{"compound": "freestanding Hf0.5Zr0.5O2 membrane with (101) faces and 8 cation layers, derived from the polar oIII polymorph (Pca2_1)", "system": "polar axis c, Hf and Zr in alternate planes, 1×2 cell, with 1 × (OH⁻ added on the positive face and H⁺ added on the negative face) per 74 Å² cell", "method": "r²SCAN+rVV10", "remark": "not checked against measurements", "effective coordination number in cation layer 1 (counted from the polarization's positive face)": 5.2, "effective coordination number in cation layer 2 (counted from the polarization's positive face)": 6.4, "effective coordination number in cation layer 3 (counted from the polarization's positive face)": 6.7, "effective coordination number in cation layer 4 (counted from the polarization's positive face)": 6.7, "effective coordination number in cation layer 5 (counted from the polarization's positive face)": 6.6, "effective coordination number in cation layer 6 (counted from the polarization's positive face)": 6.7}
{"compound": "a free-standing (112) film of 8 cation layers cut from tetragonal (P42/nmc) HfO2", "system": "indexed on a 3.6 × 3.6 × 5.2 Å cell, with 3 NH3 taken up on each face per 36 Å² cell", "method": "r²SCAN+rVV10", "remark": "not checked against measurements; the film left that phase as it relaxed, and what it became depends on the search", "effective coordination number in cation layer 1 (counted from the surface, mean of both faces)": 6.4, "effective coordination number in cation layer 2 (counted from the surface, mean of both faces)": 6.7, "effective coordination number in cation layer 3 (counted from the surface, mean of both faces)": 6.8, "effective coordination number in cation layer 4 (counted from the surface, mean of both faces)": 6.8}
{"compound": "isolated slab with 5 metal-atom layers built from bulk P42/nmc ZrO2 in the (112) orientation", "system": "indexed on a 3.6 × 3.6 × 5.2 Å cell, bare, held to its symmetry", "method": "r²SCAN+rVV10", "remark": "not checked against measurements; keeps its phase only while its symmetry is held", "effective coordination number in cation layer 1 (counted from the surface, mean of both faces)": 5.0, "effective coordination number in cation layer 2 (counted from the surface, mean of both faces)": 6.5, "effective coordination number in cation layer 3 (counted from the surface, mean of both faces)": 7.3}